Computed values

At the DFT (LDA) level, Ge3Si5 in P3m1 (-1.5% biaxial strain in the (0001) plane) shows a lowest Γ-point phonon frequency excluding acoustic modes (imaginary reported as negative) of 61.48 cm⁻¹.
At the DFT-PBE level, WCrSiN in Pmm2, no. 25 shows a magnetization M of 0.08 μB/atom.